Calculated properties

With SOGGA, we obtain for the Pd$_{8}$CuGe$_{2}$(001) surface [No. 71] (17.2 Å thin film) a work function Φ of 4.9 eV.